Computed values

crystal  symmetry  theory  remark  energy of mixing from PbZrO3 and PbHfO3 in the R-3c structure [meV/atom]
ordered PbHf₀.₅Zr₀.₅O₃  #148  r2SCAN  doubtful: the cell and its end members may not have kept one structure  0.047